{"compound": "CsH5KN", "space_group": "Cm, no. 8", "method": "PET-MAD-S 1.6 (machine-learned potential)", "bulk modulus [GPa]": 10}
{"compound": "Nb4InC2Se", "space_group": "P-6m2", "method": "GGA-PBEsol", "bulk modulus [GPa]": 183}